Calculated properties

Calculations on interstitial Mn in zinc-blende SiGe in F-43m (an ordered alloy, charge +1, spin 2, about C3v symmetry, nucleus: Mn with 4 Si at 2.40 to 2.52 Å and 6 Ge at 2.81 to 2.83 Å, part of the defect and with the most spin) with HSE06 (remark: transition-metal guests' couplings missed their lab check; the orbital term is left out, and may be large) yield a principal ⁵⁵Mn hyperfine value (smallest in size) of -89.6 MHz, a principal ⁵⁵Mn hyperfine value (middle in size) of -89.6 MHz, a principal ⁵⁵Mn hyperfine value (largest in size) of -140 MHz and a core-polarization part of the isotropic ⁵⁵Mn hyperfine coupling of -229 MHz. Calculations on manganese at the silicon position (MnSi) in Si2N2O (disilicon dinitride oxide) in #36 (charge -1, spin 2, about C1 symmetry, nucleus: Mn with 1 O at 1.81 Å and 3 N at 1.87 to 1.96 Å, part of the defect and with the most spin) with HSE06 (remark: transition-metal guests' couplings missed their lab check; the orbital term is left out, and may be large) yield a principal ⁵⁵Mn hyperfine value (smallest in size) of -65.2 MHz, a principal ⁵⁵Mn hyperfine value (middle in size) of -108 MHz, a principal ⁵⁵Mn hyperfine value (largest in size) of -157 MHz and a core-polarization part of the isotropic ⁵⁵Mn hyperfine coupling of -228 MHz. Calculations on manganese at the gallium position (MnGa) in monoclinic gallium oxide (charge -1, spin 5/2, on the Ga site with 6 O at a mean 2.00 Å, about Cs symmetry, nucleus: Mn with 6 O at 2.06 to 2.25 Å, part of the defect and with the most spin) with HSE06 (remark: transition-metal guests' couplings missed their lab check; the orbital term is left out, and may be large) yield a principal ⁵⁵Mn hyperfine value (smallest in size) of -156 MHz, a principal ⁵⁵Mn hyperfine value (middle in size) of -157 MHz, a principal ⁵⁵Mn hyperfine value (largest in size) of -160 MHz and a core-polarization part of the isotropic ⁵⁵Mn hyperfine coupling of -237 MHz.